- hexagonal Ge₂Sb₂Te₅ in P-3m1, -0.8% biaxial strain in the (0001) plane: rVV10 lowest optical-branch frequency at the BZ center (negative for an imaginary mode) -49.67 cm-1
- iridium platinum silicide IrPtSi₂ in P2₁/m, +1.5% biaxial strain in the (010) plane, other dimensions held: PBE electronic density of states near the Fermi level (within about 0.2 eV) 0.138 states/eV per atom
- calcium manganese antimonide CaMn₂Sb₂ in P-3m1, -2.4% biaxial strain in the (0001) plane: PBEsol out-of-plane strain ε_⊥ for the (0001) orientation 2.250 %
- CsCaBr₂I in Pmma: PBE lattice constant a 8.497 Å, unit-cell edge length b 5.745 Å, c lattice constant 8.532 Å, calculated density 3.665 g/cm3, average nearest-neighbor distance ⟨d_NN⟩ 3.140 Å